{"formula": "Zn₃BeTe₄", "sg": "I4̄2m", "case": "lithium-for-beryllium substitution", "xc": "DD-RSH-CAM", "acceptor ionization energy (0/−) [eV]": 0.07, "(0/−) charge transition level below the CBM [eV]": 3.08}
{"formula": "CuC₂N₃ (copper(I) dicyanamide)", "sg": "Cmcm", "case": "copper vacancy, Δμ from equilibrium with the host's decomposition products", "xc": "r2SCAN+rVV10 with HSE06 band edges", "formation energy at the VBM for charge state 0 [eV]": 1.44, "formation energy at the VBM for charge state -1 [eV]": 2.83}
{"formula": "ScMgGa₂", "sg": "P4/mmm", "case": "(110) surface, terminated by a half-occupied layer of Ga, with ScMg beneath", "xc": "r²SCAN", "WF [eV]": 4.12}
{"formula": "MgHgSn₂As₄", "sg": "I4̄", "case": "tin vacancy, 2d position, fractional coordinates 0, 0.5, 0.75, optimal growth conditions for forming this defect", "xc": "r2SCAN+rVV10 with HSE06 band edges", "formation energy at the VBM for charge state +2 [eV]": 1.52, "formation energy at the VBM for charge state +1 [eV]": 1.72, "formation energy at the VBM for charge state 0 [eV]": 1.62, "formation energy at the VBM for charge state -1 [eV]": 2.53, "formation energy at the VBM for charge state -2 [eV]": 3.38}
{"formula": "SiC", "sg": "F-43m", "case": "Zr migration by the interstitial mechanism, 3C, charge +2", "xc": "r²SCAN", "remark": "If the spin changes on the way, to 2 unpaired electrons, the barrier in r2SCAN could be as low as 1.84 eV", "three-dimensional migration energy [eV]": 1.96}
{"formula": "KCdSb", "sg": "P4/nmm", "case": "interstitial Cd, in the growth that favours it most", "xc": "r2SCAN+rVV10 with HSE06 band edges", "remark": "further charges may be stable", "formation energy at the VBM for charge state +2 [eV]": 1.92, "formation energy at the VBM for charge state +1 [eV]": 1.75, "formation energy at the VBM for charge state 0 [eV]": 1.97}
{"formula": "LaB₃O₆ (lanthanum metaborate)", "sg": "C2/c", "case": "boron self-interstitial", "xc": "r2SCAN with HSE06 band edges", "remark": "further charges may be stable", "spectral width of the emission at room temperature (h⁺ capture, initial q = -2) [eV]": 0.77}
{"formula": "stannite copper cadmium germanium selenide", "sg": "I4̄2m", "case": "cobalt-for-copper substitution, Δμ at the growth limit of lowest defect ΔHf", "xc": "r2SCAN with HSE06 band edges", "remark": "further charges may be stable", "E_form (EF at midgap) [eV]": 0.45}
{"formula": "MgInAlTe₄", "sg": "I4̄", "case": "magnesium vacancy", "xc": "HSE", "remark": "further charges may be stable", "(−/2−) charge transition level above the VBM [eV]": 0.98, "(−/2−) charge transition level below the CBM [eV]": 1.20}
{"formula": "Al5O6(BO3)", "sg": "Cmc21", "case": "(110) surface, ending in O (out of AlO2) over AlO (out of AlO2) and Al, from the bulk band edges", "xc": "r²SCAN", "VBM depth below vacuum [eV]": 8.36}
{"formula": "PtGeSe", "sg": "Pca2₁", "case": "oxygen-for-selenium substitution, Δμ at the growth limit of lowest defect ΔHf", "xc": "r2SCAN with HSE06 band edges", "formation energy at the VBM for charge state 0 [eV]": 1.56}
{"formula": "HgAs₂", "sg": "C2/m", "xc": "r2SCAN+rVV10", "layer exfoliation energy [meV Å⁻²]": 32.1, "E_exfoliation [meV atom⁻¹]": 223, "monolayer ionization energy [eV]": 4.93}
{"formula": "Sr₂NiPt₃Al₄", "sg": "P4̄m2", "case": "(100) surface, SrNiPtAl₂-terminated, with SrPt₂Al₂ beneath", "xc": "r²SCAN", "WF [eV]": 3.64}
{"formula": "Cr2GaC", "sg": "P63/mmc", "case": "neutral C vacancy, C-rich", "xc": "r²SCAN", "formation energy [eV]": 1.69}
{"formula": "orthorhombic lanthanum dititanate", "sg": "Cmc2₁", "case": "(100) surface, La₂Ti₂O₇-terminated, with La₂Ti₂O₇ beneath", "xc": "r²SCAN", "surface relaxation Δz of the outer La atoms (relative to the slab center, outward positive) [Å]": -0.14, "surface relaxation Δz of the outer Ti atoms (relative to the slab center, outward positive) [Å]": -0.17}
{"formula": "Y₂MgFeC", "sg": "P4/mmm", "case": "(100) surface, YMg-terminated, with YFeC beneath", "xc": "r²SCAN", "WF [eV]": 3.77}
{"formula": "BiScTeO6", "sg": "P-31c", "case": "(10-12) surface, ending in O over O and O, from the bulk band edges", "xc": "r²SCAN", "E_vac − E_CBM [eV]": 4.11}
{"formula": "Hg₂ZnS₃", "sg": "Cmc2₁", "case": "sulfur self-interstitial, Δμ at the growth limit of lowest defect ΔHf", "xc": "r2SCAN with HSE06 band edges", "E_form (EF at midgap) [eV]": 1.44}
{"formula": "Tm3B5O12", "sg": "Pmna", "case": "Si on B's site, site 4h at 0 0.46 0.85", "xc": "r2SCAN with HSE06 band edges", "no. of unpaired electrons for defect charge +1": 0.00, "no. of unpaired electrons for defect charge 0": 1, "no. of unpaired electrons for defect charge -1": 0.00}
{"formula": "Ge (germanium)", "case": "complex of substitutional aluminum and substitutional sulfur", "xc": "HSE", "total spin moment for q = +1 [μ_B]": 0, "total spin moment for q = 0 [μ_B]": 1, "total spin moment for q = -1 [μ_B]": 0}
{"formula": "Ba₃SnP₃", "sg": "P2₁/c", "xc": "r2SCAN+rVV10 with HSE06 band edges", "p-type Fermi-level pinning energy relative to the valence band maximum [eV]": -0.25}
{"formula": "rock-salt strontium oxide", "case": "(100) surface, SrO-terminated, with SrO beneath, from the bulk band edges", "measured": "SrO (Fm-3m): electron affinity 1 eV", "xc": "HSE", "E_vac − E_CBM [eV]": -0.25}
{"formula": "half-Heusler ScPtSb", "sg": "F4̄3m", "case": "carbon-for-antimony substitution, Δμ at the growth limit of lowest defect ΔHf", "xc": "r2SCAN with HSE06 band edges", "formation energy at the VBM for charge state +1 [eV]": 5.39, "formation energy at the VBM for charge state 0 [eV]": 4.84, "formation energy at the VBM for charge state -1 [eV]": 4.86}
{"formula": "YScO₂Se", "sg": "P2₁/m", "case": "magnesium-for-yttrium substitution", "xc": "r2SCAN with HSE06 band edges", "remark": "further charges may be stable", "no. of unpaired electrons for defect charge 0": 1, "no. of unpaired electrons for defect charge -1": 0.00}